DFT results

Compound	Symmetry	Case	Method	Remark	Magnetic moment per atom [μ_B/atom]
V4FeIr5	P4/mmm	-	DFT-PBEsol	-	0.22
TiMnTe4	C2/m	+0.8% biaxial strain in the (100) plane	rev-vdW-DF2	-	0.49
UCo2Ge2	I4/mmm	+0.8% biaxial strain in the (001) plane	OFR2	doubtful: the run may have ended in a false, metastable or unconverged electronic or spin state	0.06
orthorhombic Cu₂MnTiS₄	Fmm2	on the lattice of Cu2MnZrS4	HISS	-	0.00
tetragonal Co₅Pt₄	I4/mmm	-	DFT (LDA)	-	1.17
cubic ordered PuAs₀.₇₅P₀.₂₅	Pm3̄m	+1% biaxial strain in the (001) plane	DFT-HSE06	doubtful: the cells may be in different spin or electronic states, so their differences needn't come from the stated change	2.49
orthorhombic MnPd₇	Cmmm	-	DFT-PBEsol	-	0.60
orthorhombic AuCo₄NiSn₂	Amm2	-	DFT-r2SCAN	-	0.67